DFT results

Crystal & System & Theory & Remark & Work function of the bare surface [eV] \\
\hline
adsorbate-free Pt(111) surface & ordered monolayer of the alcohol C8H18O (R-OH → RO* + ½ H2, R = octyl), 5 × 10¹⁴ molecules/cm², 1 per cell & optB88-vdW on rev-vdW-DF2 geometries & not checked against measurements; noisy by about 0.05 eV & 5.99 \\
adsorbate-free Mo(110) surface & ordered monolayer of C6H6O (R-OH → RO* + ½ H2, R = phenyl), 4.09 × 10¹⁴ molecules/cm², 2 per cell & optB88-vdW on rev-vdW-DF2 geometries & not checked against measurements; noisy by about 0.05 eV & 4.85 \\
bare RuO$_2$(110) surface & ordered monolayer of the phosphonic acid C4H11O3P (R-PO(OH)2 → RPO3H* + H*, R = butyl, H* on a surface anion), 3.4 × 10¹⁴ molecules/cm², 2 per cell & rev-vdW-DF2 & not checked against measurements; r2SCAN+rVV10's magnetism here may be an artefact & 5.68 \\
adsorbate-free Ni(111) surface & ordered monolayer of the alcohol C8H18O (R-OH → RO* + ½ H2, R = octyl), 3.85 × 10¹⁴ molecules/cm², 1 per cell & optB88-vdW on rev-vdW-DF2 geometries & not checked against measurements; noisy by about 0.05 eV & 5.39 \\